## interstitial H atom near the interface of Si3N4 with GaN(1-100), amorphous Si3N4 layer, 3.4 Å away from interface 2, bonded to 1 nitrogen when the charge is +1 and to 1 silicon when it is -1
DFT-HSE06 results
remark: one site in one model; one charge is only metastable; the H stays a proton, with its electrons on the stack's own atoms; not converged with the cell's size; this method missed its lab check
transition level above valence band of GaN (+1/0): 4.60 eV
transition level below conduction band of GaN (+1/0): -1.39 eV
transition level above valence band of amorphous Si3N4 (+1/0): 3.64 eV
transition level below conduction band of amorphous Si3N4 (+1/0): 0.80 eV

## Ga vacancy near the Al2SiO5/GaN(0001) interface, GaN (0001) Ga-face against Al2SiO5, interface 1, 6.1 Å into GaN, site bonded to 4 N
TASK results
remark: one site in one model; a metastable level in HSE06; a broken-symmetry spin state; the same calculation in HSE06 missed its lab check
transition level above valence band of GaN (+1/0): 0.09 eV

## complex of one oxygen vacancy and 2 hydrogen atoms near the interface of HfO2 on GaN(0001), interface 1, GaN (0001) (Ga face)/amorphous HfO2, d = 0.8 Å into the HfO2
DFT-HSE06 results
remark: one site in one model; the passivant doesn't stay bonded at the defect; includes a wider rearrangement of the stack; this method missed its lab check
transition level above valence band of GaN (+4/+2): 1.11 eV

## near-interface V_Ga, fully strained (pseudomorphic) Al0.5Ga0.5N on GaN(0001), d = 4.2 Å from interface 2 into GaN, (000-1) N-face of GaN abutting Al0.5Ga0.5N, NN: 4 N
TASK results
remark: one site in one model; a metastable level in HSE06; the defect moves or rebonds away from this site; the same calculation in HSE06 missed its lab check
transition level above valence band of GaN (+3/+2): 0.44 eV

## oxygen vacancy (V_O) in the vicinity of the SiO2/GaN(1-100) interface, distance to interface 1 = 0.7 Å, in a-SiO2, nearest neighbors 1 × Ga, 1 × Si
DFT-r2SCAN results
remark: one site in one model; the same calculation in HSE06 missed its lab check
transition level above valence band of GaN (+1/0): 0.67 eV

## Si on Ga's site with added H near the interface of pseudomorphic Al0.25Ga0.75N on GaN(0001), 4.2 Å into the Al0.25Ga0.75N from interface 1, the Ga face, (0001), of GaN against Al0.25Ga0.75N
DFT-HSE06 results
remark: one site in one model; a metastable level; the passivant doesn't stay bonded at the defect; this method missed its lab check
transition level above valence band of GaN (+1/0): 1.37 eV